{"compound": "wurtzite AlN", "space_group": "P63mc", "system": "Al on N's site, charge -2", "method": "r2SCAN", "remark": "such values missed their lab check, which had only other elements", "initial-state Al 2p binding-energy shift from the perfect crystal (one atom 0.0 Å from the defect's centre) [eV]": -5.50, "initial-state Al 2p binding-energy shift from the perfect crystal (mean over 3 atoms 2.2 Å from the defect's centre) [eV]": -1.77, "initial-state Al 2p binding-energy shift from the perfect crystal (one atom 2.3 Å from the defect's centre) [eV]": -1.40, "initial-state Al 2p binding-energy shift from the perfect crystal (one atom 2.8 Å from the defect's centre) [eV]": -0.48}